{"compound": "KLaSe2", "space_group": "R-3m", "method": "r2SCAN", "net magnetic moment μ [μ_B/atom]": 0.00}
{"compound": "orthorhombic perovskite zinc metagermanate", "method": "HSE06", "net magnetic moment μ [μ_B/atom]": 0.00}
{"compound": "Ba3V2O8", "space_group": "R-3m", "method": "r2SCAN", "net magnetic moment μ [μ_B/atom]": 0.00}
{"compound": "orthorhombic YInSn intermetallic", "space_group": "Cmcm", "method": "r2SCAN", "net magnetic moment μ [μ_B/atom]": 0.00}
{"compound": "rhombohedral Cs₂AgCd intermetallic", "space_group": "R3m", "method": "vdW-DF3-opt2", "net magnetic moment μ [μ_B/atom]": 0.00}
{"compound": "Pt5Ag7", "space_group": "Pm", "method": "vdW-DF3-opt2", "net magnetic moment μ [μ_B/atom]": 0.00}
{"compound": "chalcopyrite zinc tin diarsenide", "method": "rev-vdW-DF2", "net magnetic moment μ [μ_B/atom]": 0.00}
{"compound": "tetragonal Y₄ScMg₃ intermetallic", "space_group": "P4/mmm", "method": "r2SCAN", "net magnetic moment μ [μ_B/atom]": 0.00}